DFT results

At the r2SCAN with spin–orbit coupling level, half-Heusler TiCoAs [F-43m] shows a valence-band spin-orbit splitting ΔSO of 0.050 eV, a spin splitting of the valence band of 0.00 meV, a magnitude of the conduction-band spin splitting of 0.00 meV and a spin-splitting coefficient α for conduction electrons of 0.06 eV Å.
At the r2SCAN with spin–orbit coupling level, tetragonal SnSrK2Te4 [I-42m] shows a valence-band spin-orbit splitting ΔSO of 0.46 eV, a spin splitting of the valence band of 18 meV, a linear-in-k valence-band spin-splitting parameter of 0.30 eV Å and a magnitude of the conduction-band spin splitting of 0.00 meV.